DFT results

- PdPt5Ge3 (Amm2): LDA average distance d$_{avg}$ from Pt to the 4 nearest atoms 2.596 Å
- NaLi7O4 (P-43m), Cd substituting for Na, 1 in 4: PBE total spin moment per cell 0.998 μB, largest local spin magnetic moment μ$_{spin}$ 0.172 μB
- MgCdZnTe$_{3}$ (#186), $\mathrm{Cl_{Te}}$ (next to 1 Cd and 3 Mg), 1 in 18: PBEsol substitution energy E$_{sub}$ 0.0 eV
- α-B (R-3m), (0001) surface, 8.3 Å film: PBEsol specific surface energy 3.7 J/m²
- Hg$_{4}$Te$_{3}$S (#215): PBE+D3 calculated occupied-unoccupied gap 0.000 eV
- wurtzite GaAs (P63mc), (10-10) surface, 13.8 Å film: rSCAN (remark: doubtful: it includes the strain energy of another functional's geometry) specific surface energy 0.6 J/m²; vs measured: GaAs (F-43m): surface energy 0.87 J/m² ((110) face, fracture energy, fracture experiments)
- rutile SnO2 (P42/mnm), (001) surface, 8.0 Å film: r2SCAN E$_{vac}$ − E$_{CBM}$ 5.6 eV; vs measured: SnO2 (rutile, P42/mnm): electron affinity 4.5 eV (approximate, from conduction band minimum versus vacuum)
- GeSi7 (C2/m), neutral Li interstitial, 32-atom cell, Si-rich: PBE defect formation energy 0.3 eV
- Mg8TeS3Se4 (R-3m): PET-OMAD-S (machine-learned potential) mean atomic volume 20 A^3/atom
- Zr$_{2}$SnGeSi$_{2}$N$_{8}$ (#6): PBEsol average distance d$_{avg}$ from Sn to the 4 nearest atoms 2.030 Å, average distance d$_{avg}$ from Zr to the 4 nearest atoms 2.041 Å
- CuGaS2 (P3m1), (11-20) surface, 7.5 Å film: PBEsol film thickness (nucleus to nucleus) 6.437 Å
- CrIBr$_{2}$, 2D form: PBEsol ionization potential (IP) 5.9 eV
- Ge$_{5}$C (#2): r2SCAN DOS within ~0.4 eV of E$_{F}$ 0.081 states/eV per atom
- WC-type molybdenum mononitride, (11-20) face, 5.7 Å film: PBEsol electron work function 4.4 eV; vs measured: MoN (phase not stated): work function 5.33 eV (capacitor top electrode material)
- HfNbS$_{4}$, neutral $\mathrm{Nb_{Hf}}$ in a sheet, under +1% of biaxial strain in its plane, 36-atom cell, from the pure elements: SevenNet-l3i5 (machine-learned potential) defect formation energy 1.7 eV
- Au$_{5}$Ag (#12), (110) face, 8.2 Å film: PBE DOS within ~0.2 eV of E$_{F}$ 0.306 states/eV per atom
- Hf$_{2}$Ti$_{2}$C$_{3}$N (#166), (11-20) face, 4.7 Å film: PET-OMAD-S (machine-learned potential) specific surface energy 3.7 J/m²
- Si$_{3}$CGe$_{2}$ (#8): rev-vdW-DF2 DOS within ~0.4 eV of E$_{F}$ 0.090 states/eV per atom
- TaSi4C5 (P3m1), Ga substituting for Si (site 4 of 4), 1 in 28: PBE lattice constant a 3.162 Å, lattice parameter c 13.12 Å, doped-site bond distance d$_{avg}$, averaged over the 4 nearest neighbours 2.047 Å, atomic volume change ΔΩ/Ω$_{0}$ 0.497 %
- Hf$_{5}$NbC$_{6}$ (#12): PET-MAD-S 1.6 (machine-learned potential) shear modulus (VRH average) 173.8 GPa, Young's modulus (Voigt–Reuss–Hill average) 417.3 GPa, Poisson's ratio (Voigt–Reuss–Hill average) 0.201, polycrystalline longitudinal sound velocity 6.227 km/s, transverse acoustic velocity v$_{T}$ in polycrystalline form 3.811 km/s, θ$_{D}$ from elastic constants 543.7 K
- MoB$_{4}$ (molybdenum tetraboride) (#71), (110) face, 7.6 Å film: PBEsol specific surface energy 2.3 J/m²
- TaNb$_{2}$VO$_{8}$ (#2): PBE average distance d$_{avg}$ from V to the 6 nearest atoms 2.065 Å
- Ag$_{2}$CuIn (#119), (100) face, 6.1 Å film: PBEsol electron work function 4.3 eV
- Sn$_{2}$SSe$_{3}$ (#6): PBEsol+D3 (remark: doubtful: it includes the strain energy of another functional's geometry) formation energy -0.4 eV/atom
- Al$_{2}$Pd$_{3}$ (#139), (110) face, 4.4 Å film: PBE calculated E$_{g}$ 0.0 eV
- Li$_{2}$In$_{2}$TaNb$_{3}$N$_{8}$ (#21): SevenNet-0 (machine-learned potential) mean atomic volume 11 A^3/atom
- Cu3Al2 (C2/m), (001) surface, 12.7 Å film: PBE DOS within ~0.2 eV of E$_{F}$ 0.300 states/eV per atom
- In$_{2}$S$_{3}$ (indium sulphide) (#166), 2D form, 1 layer: LDA ionization potential (IP) 7.0 eV
- SnGe$_{3}$O$_{8}$ (#21): revTPSS calculated E$_{g}$ 1.7 eV
- Pb$_{2}$SnSe$_{3}$ (#164), $\mathrm{Au_{Sn}}$, 1 in 4: PBEsol (remark: doubtful: it includes the strain energy of another functional's geometry) substitution energy E$_{sub}$ 1.6 eV
- LaGa$_{2}$, (11-20) thin film, about 8 Å thick, with Si for the outermost Ga: PBEsol average distance from each atom to its closest neighbor 2.697 Å, thickness d from the bottommost to the topmost atom 6.356 Å, shortest interatomic distance between a substituted site and the remainder of the film 2.427 Å
- SnSi3 (Pmma), (100) surface, 7.9 Å film, hydrogen-capped: PBEsol ionization potential (IP) 4.6 eV